Relaxed structures from a DFT study of interstitial O near the interface of HfO2/SiO2 on Si0.75Ge0.25(001) strained to Si

They can include metastable forms and reference structures, such as a clean host or a free molecule. Learned potentials proposed many of the starting structures, and made any amorphous part.

A periodic cell (Ge22H4Hf33O130Si100), relaxed in r2SCAN:
289
Lattice="10.8885 0 0 0 10.8885 0 1.0626 -0.3853 38.1647" pbc="T T T"
O 2.852 2.774 0.081
O 8.322 8.142 0.128
Si 4.059 3.87 0.222
Si 9.487 9.278 0.2
Si 1.605 1.755 0.33
Si 2.013 7.065 0.295
Si 4.083 9.395 0.271
Si 7.216 6.988 0.402
Si 7.514 1.808 0.487
Si 9.156 3.576 0.479
Ge 2.842 0.063 1.534
Si 0.259 8.147 1.494
Si 8.528 0.06 1.635
Si 5.69 2.784 1.605
Si 3.086 5.516 1.638
Ge 5.6 8.191 1.626
Ge 8.319 5.395 1.725
Ge 0.078 2.764 1.763
Si 4.307 1.382 2.929
Si 9.825 6.795 2.95
Ge 1.571 4.22 2.991
Si 1.534 9.531 2.963
Ge 7.031 9.622 2.965
Si 6.932 4.101 3.129
Si 4.351 6.817 3.107
Si 9.78 1.303 3.172
Ge 2.946 2.743 4.346
Ge 8.42 8.164 4.332
Si 5.625 0.053 4.367
Si 8.359 2.724 4.423
Si 0.216 5.517 4.426
Si 2.925 8.211 4.363
Si 0.275 -0.036 4.462
Si 5.67 5.485 4.508
Si 6.986 1.38 5.746
Si 1.579 6.863 5.746
Si 1.605 1.376 5.794
Si 4.274 4.114 5.769
Si 9.751 4.106 5.772
Si 7.067 6.841 5.815
Si 9.753 9.525 5.756
Si 4.297 9.561 5.762
Ge 8.367 0.008 7.116
Si 0.227 2.74 7.147
Ge 5.623 2.732 7.137
Ge 2.926 5.492 7.142
Si 5.683 8.212 7.148
Si 2.979 0.056 7.164
Si 8.429 5.479 7.169
Ge 11.078 8.159 7.155
Si 9.748 1.368 8.501
Si 1.568 4.112 8.528
Ge 7.013 4.127 8.538
Si 4.351 6.827 8.512
Ge 1.573 9.576 8.53
Si 4.306 1.389 8.584
Si 9.739 6.816 8.592
Si 7.018 9.56 8.557
Si 11.035 0.008 9.901
Si 5.706 0.059 9.94
Ge 8.364 2.678 9.928
Si 2.966 2.812 9.902
Si 5.65 5.487 9.938
Si 11.13 5.461 9.921
Ge 3.005 8.188 9.905
Si 8.363 8.2 9.931
Si 1.559 1.403 11.11
Si 9.721 4.107 11.215
Si 1.642 6.806 11.275
Si 6.984 6.862 11.289
Si 4.372 9.583 11.267
Si 7.012 1.358 11.435
Si 4.339 4.132 11.364
Si 9.684 9.553 11.35
Ge 2.962 0.125 12.497
Ge 11.053 2.67 12.503
Ge 8.371 5.47 12.612
Si 11.171 8.188 12.571
Si 3.024 5.555 12.721
Si 8.31 -0.049 12.85
Si 5.695 2.79 12.809
Ge 5.65 8.22 12.751
Ge 1.612 4.038 13.832
Si 1.62 9.619 13.847
Si 9.934 6.72 13.885
Si 9.741 1.367 14.029
Si 4.282 1.363 14.064
Si 7.033 4.226 14.192
Si 4.255 6.949 14.242
Ge 6.89 9.55 14.425
O 9.144 7.595 15.025
Si 0.5 0.227 15.244
Si 2.642 2.5 15.213
Si 11.006 5.158 15.194
Si 8.723 3.015 15.322
Si 3.153 8.784 15.389
Si 4.93 10.467 15.434
Si 6.03 6.005 15.506
O 1.559 1.384 15.725
O 9.86 4.114 15.806
Si 7.762 7.766 15.853
H 0.816 5.848 16.301
O 3.054 3.332 16.547
O 8.183 2.22 16.648
O 11.049 10.322 16.638
H 5.205 0.019 16.833
O 2.277 8.653 16.815
O 5.33 5.601 16.945
O 8.312 7.858 17.41
Si 1.065 9.402 17.635
Si 2.601 3.413 18.098
O 6.494 3.566 18.054
Si 7.87 2.714 18.159
O 1.08 4.026 18.239
O 9.975 5.912 18.178
Si 5.372 4.706 18.282
O 10.89 8.349 18.262
Si 9.543 7.459 18.415
O 2.662 1.926 18.72
O 9.242 3.451 18.661
O 3.859 4.263 18.718
Si 10.496 4.502 18.815
O 1.771 10.295 18.799
O 7.457 1.486 19.107
O 5.975 5.577 19.506
Si 2 0.781 19.643
O 8.92 7.659 19.919
O 11.422 1.364 20.054
O 6.687 10.054 20.158
Si 7.529 0.547 20.412
O 10.712 4.744 20.391
O 9.125 0.27 20.62
O 2.88 0.554 20.981
Si 6.394 5.172 21.015
Si 10.384 1.055 21.229
O 7.837 4.515 21.279
Si 9.172 7.974 21.482
Hf 6.008 8.777 21.484
O 5.279 4.139 21.617
O 6.393 6.641 21.726
O 7.051 1.22 21.794
O 3.242 5.742 21.831
O 10.341 8.955 21.783
Hf 9.723 4.466 22.012
O 10.021 2.422 22.097
O 4.156 8.205 22.052
O 2.837 3.126 22.302
O 9.331 6.574 22.343
O 1.55 7.698 22.302
O 7.837 8.563 22.303
Si 3.874 4.346 22.355
O 11.066 0.286 22.487
Si 3.008 7.171 22.537
O 5.393 10.252 22.733
Hf 3.121 1.021 22.895
O 11.29 4.807 23.325
Hf 0.697 9.229 23.293
O 2.591 9.951 23.434
Hf 7.56 6.617 23.558
Hf 6.566 0.832 23.684
O 4.871 1.917 23.729
O 1.597 1.8 23.899
O 3.824 4.569 24.015
O 6.453 4.974 24
Hf 10.432 1.525 24.13
O 8.401 1.947 24.179
O 8.849 4.839 24.154
O 3.33 7.187 24.212
O 5.859 7.589 24.25
Hf 4.43 9.182 24.299
Hf 1.835 3.811 24.351
O 11.462 7.817 24.821
Hf 10.417 6.026 24.906
O 10.639 10.582 24.894
O 8.725 7.446 24.988
O 6.215 10.129 25.048
O 3.709 0.298 25.24
Hf 7.49 3.577 25.189
Hf 5.018 5.889 25.164
O 10.994 3.047 25.427
O 1.365 5.462 25.642
O 6.557 1.65 25.696
Hf 4.518 2.165 25.869
O 2.704 2.994 26.074
O 5.568 3.98 26.111
Hf 2.144 7.298 26.181
O 3.702 8.747 26.2
O 6.693 6.241 26.493
O 3.742 5.999 26.681
O 8.595 9.754 26.693
O 9.79 5.98 26.788
Hf 6.811 -0.264 26.914
O 1.448 0.753 27.019
Hf 8.287 7.568 26.971
O 1.268 9.097 27.039
Hf 10.515 10.401 26.955
O 7.983 3.731 27.078
Hf 3.012 10.45 27.078
O 9.915 1.432 27.196
Hf 0.932 2.693 27.331
O 4.677 0.882 27.521
O 6.483 8.799 27.72
Hf 6.499 4.893 28.066
O 1.933 6.885 28.242
O 9.957 7.927 28.202
O 7.253 1.114 28.348
O 10.379 3.888 28.369
Hf 8.867 2.47 28.544
O 2.229 3.774 28.491
O 4.89 3.663 28.646
Hf 3.371 5.453 28.669
O 8.014 6.147 28.723
Hf 9.948 5.829 28.922
O 5.215 6.376 29.014
O 2.761 9.696 29.04
O 10.612 10.316 29.038
Hf 0.823 8.49 29.147
Hf 5.585 1.862 29.365
O 0.916 1.846 29.514
O 7.291 3.444 29.569
Hf 5.755 8.313 29.554
O 5.399 10.465 29.823
O 3.718 1.486 30.063
O 11.062 6.912 30.284
O 9.267 1.855 30.439
Hf 2.348 2.949 30.367
O 7.375 8.189 30.528
O 2.89 5.094 30.552
Hf 3.598 10.343 30.688
Hf 10.89 0.468 30.751
O 9.529 4.642 30.9
O 4.395 8.45 31.055
O 0.904 9.34 31.054
O 5.843 2.479 31.401
Hf 7.918 3.219 31.559
O 1.937 0.833 31.767
O 1.045 3.662 31.821
Si 10.566 4.48 32.119
Si 7.701 8.383 32.098
O 3.493 3.358 32.236
O 7.062 4.907 32.229
Hf 11.154 7.844 32.305
O 9.871 0.073 32.443
O 2.382 7.189 32.425
O 9.161 7.82 32.366
O 7.452 9.93 32.474
Hf 2.502 5.161 32.627
Si 4.824 2.577 32.675
O 7.795 1.683 32.795
O 11.223 5.788 32.789
O 6.488 7.569 32.911
O 3.201 9.815 32.865
O 4.253 1.093 33.047
Si 8.398 0.224 33.085
O 4.713 5.92 33.103
Hf 4.044 7.928 33.123
Si 2.739 0.453 33.154
O 9.74 3.564 33.216
Si 6.363 5.916 33.245
O 5.437 3.299 34.004
O 11.193 8.704 34.092
O 1.916 0.762 34.472
O 2.427 5.169 34.589
O 8.252 0.041 34.709
O 7.178 5.819 34.657
Si 9.967 3.415 34.877
O 3.406 7.585 34.98
O 11.497 2.868 35.209
O 8.777 2.486 35.419
O 9.629 4.895 35.417
O 9.253 7.453 35.396
O 3.48 2.529 35.481
Si 5.107 2.782 35.532
Si 10.752 8.122 35.523
Si 1.947 1.95 35.586
Si 8.482 6.044 35.613
Si 2.429 6.424 35.606
Si 7.794 1.218 35.716
O 6.182 1.546 35.672
O 11.811 6.957 35.889
O 5.446 3.783 36.777
O 10.814 9.204 36.766
O 1.855 1.264 37.051
O 2.844 5.852 37.074
O 7.87 5.975 37.116
O 8.12 0.754 37.22
H 5.798 9.581 37.228
H 10.721 3.628 37.329
O 4.033 7.91 37.962

A periodic cell (Ge44H8Hf66O261Si200), relaxed in HSE06:
579
Lattice="10.8885 10.8885 0 -10.8885 10.8885 0 1.0626 -0.3853 38.1647" pbc="T T T"
O -2.558 8.126 0.148
O -8.036 13.643 0.097
O 2.853 13.643 0.097
O -2.561 19.015 0.148
Si -1.403 9.266 0.211
Si -6.837 14.743 0.234
Si 4.052 14.743 0.234
Si -1.403 20.153 0.212
Si 1.605 1.74 0.337
Si 2.011 7.06 0.295
Si -6.811 9.385 0.285
Si 4.082 9.385 0.285
Si 1.605 12.628 0.337
Si 2.006 17.947 0.298
Si -3.673 6.98 0.411
Si -3.673 17.868 0.412
Si -1.744 3.559 0.498
Si -3.386 12.684 0.505
Si 7.503 12.682 0.503
Si -1.744 14.449 0.501
Si 0.261 8.138 1.503
Ge -8.052 10.94 1.55
Ge 2.838 10.938 1.548
Si 0.257 19.026 1.51
Si 3.071 5.5 1.641
Ge -5.291 8.181 1.637
Ge 5.598 8.18 1.639
Si -2.372 10.932 1.643
Si 8.517 10.931 1.644
Si -5.206 13.662 1.622
Si 5.684 13.66 1.621
Si 3.07 16.388 1.643
Ge -2.573 5.381 1.738
Ge -2.575 16.271 1.742
Ge 0.072 2.752 1.77
Ge 0.072 13.64 1.77
Si -1.059 6.78 2.949
Si -6.584 12.257 2.937
Si 4.306 12.253 2.936
Ge 1.56 4.21 2.999
Si -9.363 9.522 2.974
Si 1.527 9.519 2.971
Ge -3.866 9.611 2.978
Ge 7.023 9.61 2.979
Ge 1.559 15.098 3.001
Si -1.066 17.67 2.958
Si -3.966 4.091 3.136
Si -6.546 6.799 3.107
Si 4.341 6.799 3.108
Si -3.969 14.981 3.14
Si -1.115 1.286 3.174
Si -1.116 12.175 3.175
Ge -2.465 8.149 4.333
Ge 2.942 13.615 4.349
Ge -2.474 19.038 4.344
Si -2.536 2.71 4.423
Si 0.205 5.503 4.436
Si -7.969 8.198 4.366
Si 2.918 8.196 4.367
Si -5.272 10.931 4.377
Si 5.617 10.927 4.378
Ge -7.947 13.619 4.352
Si -2.537 13.6 4.423
Si 0.203 16.392 4.439
Si -5.23 5.47 4.512
Si -10.623 10.841 4.472
Si 0.267 10.837 4.467
Si -5.234 16.36 4.516
Si 1.572 6.85 5.747
Si -3.909 12.258 5.749
Si 6.983 12.253 5.747
Si 1.574 17.741 5.746
Si -1.148 4.091 5.773
Si 4.263 4.102 5.78
Si -3.824 6.824 5.806
Si 7.048 6.827 5.82
Si -6.598 9.547 5.762
Si -1.138 9.512 5.763
Si 4.289 9.543 5.764
Si 1.598 12.247 5.793
Si -9.292 12.254 5.797
Si -1.152 14.98 5.775
Si 4.268 14.985 5.772
Si -1.139 20.402 5.767
Si -5.203 8.195 7.135
Ge -2.526 10.887 7.121
Ge 8.362 10.886 7.128
Ge -5.271 13.61 7.145
Si 0.217 13.611 7.142
Ge 5.619 13.602 7.139
Ge 2.916 16.363 7.143
Si 0.218 2.731 7.152
Si -2.471 5.463 7.167
Ge 2.909 5.478 7.155
Ge 0.187 8.143 7.164
Si 5.662 8.191 7.159
Si -7.918 10.93 7.162
Si 2.97 10.923 7.162
Si -2.477 16.356 7.168
Ge 0.19 19.035 7.165
Si -1.142 1.365 8.51
Ge -3.879 4.108 8.535
Si 1.547 4.103 8.541
Si -6.527 6.807 8.492
Si 4.321 6.817 8.534
Si -3.874 9.536 8.548
Ge -9.314 9.569 8.537
Ge 1.571 9.563 8.536
Si -1.146 12.254 8.505
Ge -3.89 15.015 8.544
Si 1.552 14.979 8.521
Si -1.161 6.794 8.591
Si 7.012 9.533 8.551
Si -6.591 12.259 8.581
Si 4.3 12.251 8.578
Si -1.158 17.683 8.587
Si 2.95 2.793 9.896
Si 0.211 5.444 9.942
Si -5.246 5.464 9.927
Si 5.629 5.479 9.948
Ge -7.859 8.176 9.887
Si -2.529 8.18 9.93
Si 8.363 8.182 9.93
Si -5.186 10.919 9.925
Si 0.141 10.884 9.894
Si 5.694 10.907 9.93
Si 11.035 10.893 9.906
Ge -2.518 13.586 9.934
Ge 8.367 13.57 9.946
Si 2.951 13.674 9.886
Si 0.224 16.321 9.916
Ge 2.967 8.171 9.95
Si 1.557 1.393 11.122
Si 1.545 12.277 11.104
Si 1.655 17.667 11.218
Si -1.184 4.11 11.269
Si -3.907 6.829 11.27
Si 1.564 6.803 11.322
Si 6.98 6.847 11.282
Si -1.201 9.542 11.337
Si 9.698 9.534 11.339
Si -6.5 9.558 11.272
Si 4.372 9.559 11.284
Si -1.178 15.008 11.263
Si 4.325 14.99 11.333
Si 4.309 4.115 11.354
Si -3.879 12.236 11.386
Si 7.012 12.206 11.397
Ge 0.167 2.655 12.53
Ge -7.922 10.989 12.495
Ge 2.942 10.994 12.492
Ge 0.162 13.532 12.519
Si 0.322 19.044 12.523
Ge -2.559 5.473 12.672
Si 2.977 5.534 12.705
Ge -5.207 8.183 12.744
Si 0.195 8.174 12.665
Si 5.667 13.609 12.746
Ge -2.549 16.379 12.669
Si 3.002 16.413 12.676
Ge 5.675 8.201 12.764
Si 8.332 10.839 12.825
Si -2.559 10.856 12.791
Si -5.219 13.625 12.755
Si -9.247 9.576 13.836
Ge 1.603 14.92 13.828
Ge 1.558 4.07 13.873
Si 1.625 9.589 13.854
Si -0.929 17.653 13.889
Si -1.127 12.201 14.047
Si 9.762 12.21 14.05
Si -1.156 6.845 14.061
Si -6.593 12.218 14.059
Si 4.261 12.24 14.051
Si -3.895 15.006 14.14
Si 6.981 14.99 14.135
Si 4.231 6.918 14.192
Si 4.227 17.798 14.184
Ge -3.864 9.516 14.344
Ge 6.934 9.585 14.391
O -1.486 18.737 14.996
Si 2.637 2.491 15.209
Si 0.015 5.205 15.214
Si 2.63 13.385 15.223
Si 0.082 16.033 15.175
Si 0.535 0.167 15.255
Si -2.192 2.969 15.307
Si -7.664 8.765 15.346
Si 3.225 8.773 15.341
Si 0.536 11.063 15.28
Si -2.18 13.857 15.299
Si -5.047 5.747 15.436
Si 5.861 5.773 15.442
Si -5.851 10.411 15.387
Si 4.968 10.465 15.393
Si -2.642 7.822 15.622
O 1.576 1.349 15.691
O 1.557 12.259 15.719
O -1.088 4.1 15.776
O 7.119 6.737 15.838
O -1.062 14.979 15.751
O -3.828 6.738 15.877
Si 8.066 8.048 15.872
H 0.773 5.814 16.326
H 0.781 16.69 16.298
O 3.046 3.292 16.559
O -2.723 13.102 16.643
O 8.141 13.1 16.644
O 3.009 14.206 16.569
O 0.285 10.247 16.684
O 0.268 21.157 16.67
O 2.448 8.648 16.812
H -5.604 10.839 16.794
H 5.217 10.891 16.8
O 2.414 19.535 16.804
O 5.152 5.43 16.871
O 5.142 16.251 16.855
O -1.996 8.062 17.116
O 8.598 8.18 17.411
Si 1.259 9.375 17.665
Si 1.217 20.265 17.652
O -4.437 14.423 18.047
Si 2.58 3.382 18.102
Si -3.037 13.617 18.143
Si 2.547 14.306 18.113
O 6.442 14.387 18.104
O 1.06 3.982 18.224
O -0.844 5.919 18.169
Si 7.851 13.591 18.157
O 1.036 14.934 18.234
O -0.914 16.862 18.16
Si 5.312 4.653 18.27
Si 5.303 15.52 18.276
O 0.226 19.194 18.349
Si -1.105 7.504 18.36
O 0.316 8.271 18.376
Si -1.199 18.437 18.441
O -1.678 3.48 18.624
O -1.689 14.405 18.619
O -8.227 12.795 18.726
O 2.615 12.833 18.745
O 3.816 4.226 18.759
Si -0.395 4.488 18.801
O -8.971 10.271 18.808
O 1.952 10.29 18.805
O 3.8 15.124 18.771
Si -0.428 15.439 18.795
O 7.505 12.35 19.107
O -3.41 12.396 19.109
O -4.953 5.564 19.441
O 5.942 5.561 19.457
Si -8.848 11.646 19.657
Si 2.03 11.661 19.667
O -1.881 7.748 19.79
O -1.875 18.609 19.919
O 0.544 1.278 20.037
O 0.52 12.139 20.042
O -4.248 10.089 20.128
O 6.682 10.055 20.153
O -0.185 4.706 20.375
Si -3.383 11.448 20.405
Si 7.542 11.421 20.416
O -0.221 15.658 20.372
O -1.798 11.141 20.634
O 9.13 11.129 20.647
Si -4.522 5.186 20.959
O -7.979 11.464 20.999
O 2.897 11.48 21.011
Si -4.519 16.076 20.975
Si -0.491 1.031 21.225
O -3.083 4.529 21.246
Si -0.526 11.914 21.223
O -3.078 15.43 21.267
Si -1.705 7.985 21.386
Hf -4.906 8.796 21.446
Hf 5.993 8.786 21.475
Si -1.708 18.876 21.495
O -5.629 15.053 21.6
O 5.254 15.059 21.591
O -4.526 6.657 21.659
O 6.367 6.656 21.681
O 3.232 5.765 21.835
O -0.544 8.942 21.779
O -3.861 12.122 21.783
O 7.055 12.098 21.79
O 3.217 16.655 21.835
O -0.575 19.864 21.875
Hf -1.192 4.461 21.988
O -6.746 8.227 22.029
Hf -1.19 15.352 21.997
O -0.863 2.41 22.068
O 4.146 8.227 22.059
O -0.869 13.305 22.06
O -1.586 6.57 22.229
O -3.053 8.555 22.195
O 2.832 3.152 22.315
O 1.546 7.712 22.313
O 7.82 8.549 22.283
O 2.836 14.041 22.33
O -1.568 17.462 22.328
O 1.544 18.618 22.316
Si 3.866 4.372 22.354
Si 3.865 15.267 22.354
O 0.206 0.3 22.494
Si 3.003 7.192 22.542
O 0.135 11.167 22.5
Si 3.001 18.089 22.533
O -5.471 10.246 22.736
O 5.397 10.258 22.74
Hf -7.777 11.935 22.908
Hf 3.12 11.927 22.923
O 0.373 4.805 23.312
Hf 0.686 9.239 23.294
O 0.372 15.687 23.317
Hf 0.709 20.143 23.328
O -8.277 9.972 23.445
O 2.582 9.966 23.442
Hf -3.33 6.632 23.484
Hf -3.342 17.509 23.53
Hf -4.327 11.737 23.676
Hf 6.566 11.733 23.681
O -6.028 12.809 23.729
O 4.875 12.819 23.732
O 1.588 1.831 23.9
O 1.575 12.707 23.879
O 3.82 4.595 24.01
O -4.433 5.006 23.987
O 3.825 15.493 24.009
O -4.446 15.878 24.001
Hf -0.455 1.552 24.113
O -2.05 4.862 24.105
Hf -0.464 12.431 24.118
O -2.055 15.737 24.138
O 3.326 7.209 24.214
O -5.022 7.603 24.211
O 5.852 7.595 24.236
O -2.498 12.859 24.165
O 8.398 12.868 24.165
O 3.336 18.108 24.205
Hf 1.828 3.837 24.346
Hf -6.449 9.199 24.297
Hf 4.427 9.195 24.296
Hf 1.831 14.717 24.341
O 0.557 7.83 24.824
O 0.564 18.721 24.837
Hf -0.482 6.035 24.889
O -2.178 7.436 24.942
O -0.255 10.612 24.9
O 10.639 10.62 24.898
Hf -0.482 16.925 24.891
O -2.18 18.324 24.97
O 6.211 10.15 25.052
O -4.675 10.153 25.053
Hf 5.016 5.903 25.167
O 3.704 11.21 25.236
Hf -3.409 14.484 25.189
Hf 7.486 14.492 25.176
Hf 5.028 16.803 25.152
O -7.182 11.207 25.256
O 0.101 3.064 25.425
O 0.108 13.945 25.425
O 1.355 5.485 25.621
O 1.361 16.372 25.615
O -4.338 12.562 25.682
O 6.562 12.561 25.683
Hf -6.376 13.065 25.869
Hf 4.524 13.07 25.865
O 2.698 3.013 26.063
O 2.703 13.891 26.054
O -5.326 14.886 26.111
O 5.572 14.89 26.092
Hf 2.137 7.315 26.177
O -7.19 8.765 26.196
O 3.692 8.769 26.194
Hf 2.145 18.199 26.178
O -4.205 6.264 26.492
O 6.685 6.256 26.497
O 3.73 6.021 26.679
O -2.289 9.761 26.681
O 8.604 9.764 26.687
O 3.741 16.905 26.671
O -1.117 5.995 26.766
O -1.104 16.882 26.775
Hf -2.6 7.575 26.943
Hf -4.07 10.639 26.914
Hf 6.821 10.638 26.912
O 1.453 0.769 27.029
Hf 8.29 7.573 26.96
O 1.268 9.116 27.04
Hf -0.372 10.423 26.953
Hf 10.522 10.426 26.957
O 1.448 11.656 27.024
O 1.272 20.005 27.043
O -2.915 3.748 27.071
Hf -7.876 10.461 27.087
Hf 3.01 10.466 27.079
O -2.918 14.632 27.081
O -0.965 1.452 27.209
O -0.969 12.338 27.206
Hf 0.929 2.707 27.327
Hf 0.927 13.593 27.324
O -6.208 11.792 27.522
O 4.682 11.786 27.511
O -4.393 8.82 27.724
O 6.498 8.819 27.725
Hf -4.388 4.912 28.058
Hf -4.39 15.798 28.069
O 1.925 6.895 28.235
O -0.926 7.927 28.184
O 1.932 17.781 28.233
O -0.926 18.814 28.196
O -3.637 12.022 28.342
O 7.251 12.023 28.34
O -0.514 3.909 28.363
O -0.512 14.792 28.366
O 2.23 3.781 28.489
Hf -2.025 13.378 28.546
Hf 8.863 13.382 28.541
O 2.232 14.665 28.483
O 4.898 14.565 28.633
Hf 3.366 5.465 28.663
O -2.875 6.167 28.707
O -5.994 14.572 28.654
Hf 3.37 16.349 28.656
O -2.872 17.051 28.714
Hf -0.943 5.853 28.908
Hf -0.939 16.736 28.912
O -5.681 6.392 29.008
O 5.205 6.396 29.009
O -8.125 9.704 29.049
O 2.761 9.709 29.04
O -0.279 10.322 29.034
O 10.615 10.322 29.033
Hf 0.819 8.504 29.141
Hf 0.822 19.389 29.144
Hf -5.303 12.764 29.364
Hf 5.586 12.764 29.36
O 0.913 1.862 29.525
O 0.912 12.748 29.524
Hf -5.126 8.327 29.554
Hf 5.76 8.331 29.554
O -3.6 14.342 29.576
O 7.288 14.347 29.57
O -5.49 10.476 29.812
O 5.395 10.478 29.81
O -7.165 12.387 30.066
O 3.722 12.389 30.059
O 0.162 6.93 30.276
O 0.172 17.811 30.278
Hf 2.35 2.962 30.367
O -1.631 12.748 30.434
O 9.257 12.75 30.429
Hf 2.348 13.85 30.364
O 2.882 5.1 30.544
O -3.514 8.208 30.538
O 7.372 8.21 30.536
O 2.887 15.983 30.539
Hf -7.281 10.358 30.691
Hf 3.602 10.36 30.687
Hf -0.005 11.364 30.747
Hf 10.885 11.365 30.746
O -1.353 4.636 30.917
O -1.353 15.523 30.919
O 0.892 9.348 31.048
O 0.886 20.235 31.05
O -6.476 8.474 31.063
O 4.407 8.476 31.06
O -5.04 13.37 31.409
O 5.847 13.373 31.404
Hf -2.968 14.115 31.564
Hf 7.921 14.117 31.559
O 1.939 0.832 31.765
O 1.058 3.673 31.828
O 1.941 11.723 31.763
O 1.058 14.562 31.827
Si -0.311 4.481 32.13
Si -3.18 8.399 32.103
Si 7.709 8.399 32.102
Si -0.311 15.369 32.132
O 3.505 3.377 32.225
O -3.82 4.912 32.245
O 3.504 14.264 32.224
O -3.82 15.8 32.247
Hf 0.266 7.852 32.304
Hf 0.266 18.739 32.305
O 2.393 7.202 32.423
O -1.722 7.836 32.363
O -1.014 10.975 32.442
O 9.873 10.979 32.44
O 2.394 18.09 32.422
O -1.723 18.723 32.36
O -3.427 9.942 32.486
O 7.462 9.942 32.484
Hf 2.51 5.176 32.621
Hf 2.511 16.064 32.619
Si -6.065 13.474 32.675
Si 4.825 13.475 32.673
O 0.347 5.798 32.776
O -3.079 12.583 32.801
O 7.807 12.585 32.796
O 0.348 16.685 32.779
O -4.385 7.58 32.918
O 6.503 7.58 32.916
O -7.68 9.828 32.864
O 3.208 9.829 32.863
O -6.645 11.995 33.039
O 4.247 11.995 33.038
O 4.729 5.943 33.107
Hf -6.835 7.94 33.126
Hf 4.052 7.942 33.124
Si -2.481 11.124 33.091
Si 8.406 11.127 33.089
O 4.73 16.83 33.106
O -1.119 3.571 33.239
Si -8.152 11.349 33.153
Si 2.739 11.351 33.152
O -1.118 14.458 33.24
Si -4.511 5.93 33.253
Si 6.376 5.931 33.253
O -5.464 14.185 34.013
O 5.426 14.185 34.011
O 0.297 8.702 34.097
O 0.296 19.59 34.097
O 1.916 0.771 34.469
O 1.917 11.662 34.467
O 2.437 5.189 34.581
O 2.44 16.076 34.579
O -3.701 5.832 34.664
O -2.627 10.939 34.713
O 8.26 10.941 34.71
O -3.702 16.723 34.665
Si -0.907 3.416 34.897
Si -0.907 14.304 34.898
O 3.416 7.598 34.98
O 3.417 18.485 34.981
O 0.619 2.868 35.239
O 0.619 13.758 35.241
O -1.261 4.891 35.438
O -1.625 7.447 35.409
O -2.092 13.369 35.432
O 8.796 13.37 35.43
O -1.263 15.779 35.438
O -1.625 18.335 35.41
O 3.484 2.516 35.494
Si -0.131 8.122 35.529
O 3.485 13.406 35.494
Si -5.78 13.662 35.539
Si 5.109 13.663 35.538
Si -0.131 19.009 35.529
Si 1.954 1.94 35.599
Si -2.402 6.045 35.625
Si 2.441 6.438 35.602
Si 1.954 12.83 35.598
Si -2.403 16.933 35.626
Si 2.442 17.324 35.601
Si -3.084 12.111 35.723
Si 7.804 12.112 35.722
O -4.694 12.438 35.667
O 6.194 12.44 35.667
O 0.937 6.967 35.886
O 0.937 17.853 35.884
O -0.075 9.192 36.78
O -5.446 14.651 36.792
O 5.442 14.653 36.792
O -0.072 20.078 36.781
O 1.869 1.242 37.055
O 2.847 5.863 37.069
O -3.02 5.979 37.123
O 1.87 12.13 37.054
O 2.844 16.751 37.071
O -3.02 16.866 37.124
H -5.102 9.572 37.24
H 5.795 9.574 37.243
O 8.113 11.65 37.227
O -2.777 11.651 37.23
H -0.189 3.61 37.345
H -0.191 14.504 37.348
O -6.862 7.903 37.981
O 4.035 7.902 37.976
